Within rMS-RPBEl, Si4CSn3 (space group P-4m2) is found to have a density of electronic states g(E) within roughly 0.4 eV on either side of the Fermi level of 0.225 states/eV per atom.
Within DFT (LDA), 1T-niobium disulphide is found to have a density of electronic states g(E) within roughly 0.4 eV on either side of the Fermi level of 0.483 states/eV per atom.
Within BLYP, NiAuAgIn2 (space group P3m1) is found to have a density of electronic states g(E) within roughly 0.4 eV on either side of the Fermi level of 0.481 states/eV per atom.
A neutral Ge-on-Te antisite in La5Ge2Te (space group Fmmm) (32-atom cell) was studied in DFT-PBEsol, where its density of electronic states g(E) within roughly 0.4 eV on either side of the Fermi level equals 1.146 states/eV per atom.
Within WC, a Cu_Co center in CoRu5 (space group P-3m1, #164) (25% Cu) is found to have a density of electronic states g(E) within roughly 0.4 eV on either side of the Fermi level of 0.894 states/eV per atom, a DOS spin polarization near EF of -2.77 % and a largest atomic spin magnetic moment of 1.298 μ_B.
Within SG4, C6HfTa2V3 (space group P4mm, #99) is found to have a density of electronic states g(E) within roughly 0.4 eV on either side of the Fermi level of 0.492 states/eV per atom.
NbSe8TiW2 (space group P-6m2, #187) was studied in MS-B86bl, where its density of electronic states g(E) within roughly 0.4 eV on either side of the Fermi level equals 0.330 states/eV per atom.
An Ag_Ru center in Mo2Ni3Ru3 (space group P-6m2, #187) (1 in 9) was studied in DFT-HSE06, where its density of electronic states g(E) within roughly 0.4 eV on either side of the Fermi level equals 0.528 states/eV per atom.
Cl substituting for Te in Cu2AlTeSe2 (space group Cm) (1 in 6) was studied in DFT-r2SCAN, where its density of electronic states g(E) within roughly 0.4 eV on either side of the Fermi level equals 0.488 states/eV per atom.
Within BEEF-vdW, a Sn_Al center (site 1 of 3) in Al4IrPt3Y2 (space group P-4m2, #115) (1 in 16) is found to have a density of electronic states g(E) within roughly 0.4 eV on either side of the Fermi level of 0.538 states/eV per atom.
Within WC, a V_Au× center in Ag5Au2Pd (space group Pbam, #55) (32-atom cell) is found to have a density of electronic states g(E) within roughly 0.4 eV on either side of the Fermi level of 0.289 states/eV per atom.
Within DFT-HSE06, Ir3Zr5 (space group P6_3/mcm, #193) is found to have a density of electronic states g(E) within roughly 0.4 eV on either side of the Fermi level of 0.716 states/eV per atom.
Within DFT-PBEsol, a v_Pd× center in PdPt2V (space group P4/mmm, #123) (32-atom cell) is found to have a density of electronic states g(E) within roughly 0.4 eV on either side of the Fermi level of 1.001 states/eV per atom, a DOS spin polarization near EF of 68.39 %, a total spin magnetic moment of the cell of 9.406 μ_B and a largest atomic spin magnetic moment of 1.417 μ_B.
Within vdW-DF3-opt2, Au2CaZn5 (space group Immm, #71) is found to have a density of electronic states g(E) within roughly 0.4 eV on either side of the Fermi level of 0.382 states/eV per atom.
BC2Fe3Sc6Zn3 (space group C2/m, #12) was studied in DFT-r2SCAN, where its density of electronic states g(E) within roughly 0.4 eV on either side of the Fermi level equals 0.423 states/eV per atom and its mixing enthalpy with respect to P4/mmm Sc2FeZnC and P4/mmm Sc2FeZnB equals 8.648 meV atom⁻¹.
Mn substituting for Cu (site 1 of 2) in ZrCu6Ga6 (space group Immm) (16.7% Mn) was studied in DFT (LDA), where its density of electronic states g(E) within roughly 0.4 eV on either side of the Fermi level equals 0.455 states/eV per atom, its DOS spin polarization near EF equals -19.79 %, its total spin magnetic moment of the cell equals 2.601 μ_B and its largest atomic spin magnetic moment equals 2.430 μ_B.
As substituting for Si in Nb2Cr3Si (space group P63/mmc) (1 in 6) was studied in r2SCAN+rVV10, where its density of electronic states g(E) within roughly 0.4 eV on either side of the Fermi level equals 0.518 states/eV per atom.
A neutral Zn-on-Rh antisite in RhAg3Zn4 (space group P4/mmm) (32-atom cell) was studied in DFT-PBEsol, where its density of electronic states g(E) within roughly 0.4 eV on either side of the Fermi level equals 0.276 states/eV per atom.
A V_As× center (site 2 of 4) in As4MoP4Ta3 (space group Cm, #8) (36-atom cell) was studied in DFT-PBEsol, where its density of electronic states g(E) within roughly 0.4 eV on either side of the Fermi level equals 0.259 states/eV per atom.
Within OFR2, an Ag_Zn center in Cu3RuZn4 (space group P4/mmm, #123) (1 in 16) is found to have a density of electronic states g(E) within roughly 0.4 eV on either side of the Fermi level of 0.358 states/eV per atom.
Within HSE03, InPd (space group Pm-3m, #221) is found to have a density of electronic states g(E) within roughly 0.4 eV on either side of the Fermi level of 0.286 states/eV per atom.
A V_Co× center in CoIrW2 (space group P4/mmm, #123) (32-atom cell) was studied in DFT-HSE06, where its density of electronic states g(E) within roughly 0.4 eV on either side of the Fermi level equals 0.418 states/eV per atom.
Within vdW-DF-cx, Pt4PdNi3Ge8 (space group Cm) is found to have a density of electronic states g(E) within roughly 0.4 eV on either side of the Fermi level of 0.304 states/eV per atom.
Within HSE12, a Cu_Ru center in La3Ru (space group Pnma, #62) (1 in 8) is found to have a density of electronic states g(E) within roughly 0.4 eV on either side of the Fermi level of 0.791 states/eV per atom.
Within TPSS, Al6Ba2CuPd (space group R-3m, #166) is found to have a density of electronic states g(E) within roughly 0.4 eV on either side of the Fermi level of 0.307 states/eV per atom.
A neutral Nb vacancy (4-fold site) in BaNb5O8 (space group P4/m) (28-atom cell) was studied in DFT-HSE06, where its density of electronic states g(E) within roughly 0.4 eV on either side of the Fermi level equals 0.148 states/eV per atom.
A Pt_Pd center in GePPd2Sr (space group I4mm, #107) (1 in 10) was studied in DFT-r2SCAN, where its density of electronic states g(E) within roughly 0.4 eV on either side of the Fermi level equals 0.453 states/eV per atom.
A Fe_Ni× center (site 5 of 5) in FeMn2Ni8Pd (space group Amm2, #38) (24-atom cell) was studied in DFT-PBEsol, where its density of electronic states g(E) within roughly 0.4 eV on either side of the Fermi level equals 0.960 states/eV per atom, its DOS spin polarization near EF equals -4.95 %, its total spin magnetic moment of the cell equals 30.64 μ_B and its largest atomic spin magnetic moment equals 3.323 μ_B.
A neutral vanadium-on-Ir antisite (site 1 of 2) in CrIr6V (space group P-6m2, #187) (24-atom cell) was studied in HISS, where its density of electronic states g(E) within roughly 0.4 eV on either side of the Fermi level equals 0.401 states/eV per atom.
An In_Ga center in GaZn2 (space group I4/mmm, #139) (1 in 9) was studied in optPBE-vdW, where its density of electronic states g(E) within roughly 0.4 eV on either side of the Fermi level equals 0.272 states/eV per atom.
Within DFT-r2SCAN, an Al_Cr× center in Al2CrCu (space group P4/mmm, #123) (32-atom cell) is found to have a density of electronic states g(E) within roughly 0.4 eV on either side of the Fermi level of 0.425 states/eV per atom, a DOS spin polarization near EF of 8.55 %, a total spin magnetic moment of the cell of 18.75 μ_B and a largest atomic spin magnetic moment of 2.813 μ_B.
Within HSE03, AgAlCoNi (space group Pmmm, #47) (remark: doubtful: it relaxed to a cell whose proportions differ from the given one's by over 8%) is found to have a density of electronic states g(E) within roughly 0.4 eV on either side of the Fermi level of 0.340 states/eV per atom, a DOS spin polarization near EF of -5.96 % and a largest atomic spin magnetic moment of 1.962 μ_B.